Ti3AlO8 (Pmmn, No. 59) by r2SCAN+U → bulk modulus 187 GPa
AgYBa2O3Te (P-42_1m, No. 113) by r2SCAN → static dielectric constant 18
Os3ReTa3Lu (R-3m, No. 166) by r2SCAN → formation energy -0.4 eV/atom
RuTi11O24 (C222, No. 21) by r2SCAN+U (remark: the magnetic order is undecided) → net magnetic moment 0.1 μB/atom